[PBEsol] CsTaAs2O8 (C2/m), (010) biaxial strain, ε = -1%: volume = 17.7 Å3/atom
[PET-OMat-S (machine-learned potential)] BeCdHgSe3 (P3m1), (0001) biaxial strain, ε = -1%: volume = 25.5 Å3/atom
[PBEsol] MgHgZn2Te4 (Amm2), (010) biaxial strain, ε = +2%: volume = 31.5 Å3/atom
[SevenNet-0 (machine-learned potential)] Fe5GaIn2 (P4/mmm), under 15 GPa (remark: doubtful: it relaxed to a cell whose proportions differ from the given one's by over 8%): volume = 12.8 Å3/atom
[PET-OMat-S (machine-learned potential)] Hf3Au3Zn3Al2Ga (P-1): volume = 17.4 Å3/atom
[PET-MAD-S 1.6 (machine-learned potential)] Cu2ZnSiTe4 (Fmm2): volume = 26.7 Å3/atom
[PBEsol] Sc2PSb (P63/mmc): volume = 21.1 Å3/atom
[PET-OMat-S (machine-learned potential)] Hf4InC2As (P-6m2): volume = 16.9 Å3/atom
[MEAM (force field)] δ-Pd2Al3, ε_[1-100] = +1%, uniaxial: volume = 14.9 Å3/atom
[r2SCAN] Pt5NiPdSi2 (I-4m2): volume = 15.8 Å3/atom
[r2SCAN] CuBr3 (R-3m): volume = 26.3 Å3/atom
[PET-OMat-S (machine-learned potential)] NbW2Ge2Si4 (Fmm2): volume = 14.6 Å3/atom